* freestanding (001)-oriented monoclinic HfO2 (P21/c) thin film with a thickness of 6 cation layers, with 2 HF taken up on each face per 26 Å² cell: HSE06 on r²SCAN+rVV10 geometries (remark: this method missed its lab check; sensitive to the arrangement of H; the k-mesh can miss a band edge) bulk-referenced IP of the surface with the higher vacuum energy 8.72 eV, ionisation potential from the bulk valence band maximum at the lower-vacuum-level face 8.12 eV
* 2L α-In2Se3 (tetrahedral sides outward, AbBcA/BaCcB → AbBcA/CbAaC sliding), sites lettered from the bottom, anions in capitals: rev-vdW-DF2 (remark: not checked against measurements; a layer's own planes slip at some shifts, so it may keep its form only by symmetry; sensitive to the choice of valence shells) shear DW energy (FK model) 0.688 eV/nm, formation energy of a tensile domain wall within the FK model 1.242 eV/nm, Frenkel–Kontorova width of a tensile-type domain wall 5.81 nm
* non-crystalline Si3N4 with 4.3 surface NH2 and 4.3 surface NH per square nanometer, reaction N-H* + MoO2Cl2 → N-MoO2Cl* + HCl at a full inhibitor layer of dichlorodimethylsilane (bound by SiMe2Cl2 + H* → SiC2H6Cl* + HCl; 2.6 per nm²), 1.16 nm² cell: HSE06-D3(BJ)//r²SCAN+rVV10 (remark: not checked against measurements; its edge-sharing tetrahedra may be unusually reactive; one patch of a glass that a learned potential made; the slab has a lower form) ETS − E(separated reactants) 0.32 eV, reaction barrier from the adsorbed state 1.30 eV, reaction energy to the adsorbed products, relative to the separated reactants -0.10 eV, energy of the separated products relative to the separated reactants 0.12 eV
* alpha-Al2O3 in R-3c, C on Al's site, charge +2, spin 1/2, about C1 symmetry, nucleus: Al with 6 O at 1.83 to 1.97 Å, 1.86 Å from the atom with the most spin: HSE06 hybrid DFT ²⁷Al CQ -2.00 MHz, asymmetry parameter of the electric-field-gradient (EFG) tensor 0.61, atomic spin population (Voronoi partitioning) -0.008 electrons, s-projected spin magnetization within the atom's PAW sphere -0.003 electrons, local p-channel spin population (PAW-sphere projection) -0.005 electrons, d-orbital spin population in the atom's PAW sphere -0.001 electrons
* (Mg, Ge)-codoped w-GaN with Mg on 16.7% and Ge on 16.7% of cation sites, stress-free, one quasi-random Ga32Mg8Ge8N48 cell: r²SCAN+rVV10 mean net Bader charge of Ga 1.66 e, mean net Bader charge of Mg 1.70 e, mean net Bader charge of Ge 2.06 e, mean net Bader charge of N -1.73 e
* elementary step HI* + * → H* + I* on Ru(0001) with 5.9 I/nm² pre-adsorbed, 1.02 nm² cell: harmonic transition-state theory on r²SCAN+rVV10//rev-vdW-DF2 (remark: the same calculation in rev-vdW-DF2 missed its lab check on clean surfaces' barriers; the saddle is mainly another motion than the bond's breaking) log10 of the rate constant of the forward reaction in s⁻¹ at 200 °C 11.2, log10 of the rate constant of the forward reaction in s⁻¹ at 300 °C 11.6, log10 of the rate constant of the forward reaction in s⁻¹ at 400 °C 11.8, log10(k_rev/s⁻¹) at 300 °C, per site at unit coverages 1.5
* a parallel bilayer of ZrSe2 on GaSe in AbbA AbC stacking, sites lettered from the bottom, anions in capitals, strained to a common lattice: rev-vdW-DF2 (remark: not checked against measurements; sensitive to the choice of valence shells) total energy with respect to AbbA BcA stacking 76.31 meV per unit cell, vertical distance between the nearest atomic planes of adjacent layers 3.698 Å
* CrB-type ScSi: PBEsol + Boltzmann transport (remark: the same calculation in r2SCAN missed its lab check) phonon-limited electrical resistivity along a at 295 K 43.9 μΩ-cm, ρph along the b axis at 295 K 28.1 μΩ-cm, ρph along the c axis at 295 K 8.44 μΩ-cm, directionally averaged electron-phonon resistivity at 295 K 17.0 μΩ-cm
* InGaZnO4 (amorphous, quench rate = 3 K/ps), O atom (bonded to 2 In, 1 Ga and 1 Zn; 3.23 Å from the defect) at interstitial H (charge -1; as a hydroxyl; nearest metals Ga at 2.4 Å, Zn at 2.6 Å, Ga at 2.6 Å, In at 2.7 Å and In at 2.9 Å): r2SCAN meta-GGA (remark: such values missed their lab check; a learned potential made the glass; metals trap two of the electrons, and in HSE06 such forms are almost never as stable as charge +1; includes a lasting rearrangement of the glass) ¹⁷O quadrupole coupling C_Q (eQV_zz/h) 1.71 MHz, EFG tensor asymmetry 0.49
* wurtzite AlN in P63mc, no. 186, O-H pair (O(N)–H(i)), charge 0, Cs symmetry, local vibrational mode: the highest of 3: HSE06 at r²SCAN's lattice harmonic frequency ω 1927 cm⁻¹
* ZrSiO4 in I41/amd, vacancy of Si, charge -3, spin 1/2, about Cs symmetry, nucleus: Zr with 8 O at 2.06 to 2.27 Å, 2.06 Å from the atom with the most spin: PBEsol on HSE06 geometries (remark: this charge is never the stable one; the sign means little, as η is near 1) ⁹¹Zr quadrupole coupling constant CQ 30.3 MHz
* aq. reaction producing SiF3(OH) + SiH4 from HF + SiF2(OH)(SiH3), undissociated molecules at 1 mol/L in pure water, no explicit solvent: LC-ωPBE-D3(BJ)/SMD//B3LYP-D4 (remark: checked against only a few measurements; the continuum hydrates HF too weakly) G(products) − G(reactants) at 25 °C -128.7 kJ mol⁻¹
* gas-phase ligand exchange Ir(MeCp)(chd) + Al(CH3)3 → Ir(CH3)(chd) + Al(MeCp)(CH3)2, chd: 1,3-cyclohexadiene: transition-state theory with Eckart tunneling on ωB97M-V//ωB97X-D3(BJ) (remark: not checked against measurements; in ωB97M-V at 300 °C it's limited by the products' separation, so only an upper bound) base-10 logarithm of the limiting high-pressure rate constant k∞ in cm³ molecule⁻¹ s⁻¹ at 100 °C -34.6, base-10 logarithm of the limiting high-pressure rate constant k∞ in cm³ molecule⁻¹ s⁻¹ at 200 °C -29.0, base-10 logarithm of the limiting high-pressure rate constant k∞ in cm³ molecule⁻¹ s⁻¹ at 300 °C -25.4, base-10 logarithm of the limiting high-pressure rate constant k∞ in cm³ molecule⁻¹ s⁻¹ at 400 °C -23.2
* AlH2(CH3)(a) → AlH(CH3)(a) + H(a) on the Al-terminated (110) face of Al3Ta: rev-vdW-DF2 (remark: this method missed its lab check; the top lies below the separated reactants or products) energy barrier for the surface reaction from the adsorbed initial state 0.66 eV, transition-state energy relative to the gas-phase reactant -1.52 eV
* amorphous TiO2 with 4.1 OH per nm², reaction Ti(NMe2)4 → Ti(NMe2)3* + NMe2* (Ti(NMe2)4 = tetrakis(dimethylamido)titanium), 1.46 nm² cell, gas at 10 Pa: transition-state theory on r²SCAN+rVV10 (remark: this method missed its lab check on sticking probabilities; a higher saddle may lie on the way; one patch of a glass that a learned potential made; with estimated vibrations) log10 of the frequency factor for reaction of the adsorbed molecule in s⁻¹ at 250 °C 13.1, log10 of the forward rate constant from the adsorbed state (s⁻¹) at 250 °C 10.6
* Ni(CH3CH(CH3)NCHCHNC(CH3)CH3)(ads) on Ni(111): rev-vdW-DF2 net QTAIM charge on the adsorbate 0.00 e, Δφ on adsorption at 1.32 nm² per adsorbate -1.42 eV, top harmonic vibrational frequency of the adsorbed species 3051 cm⁻¹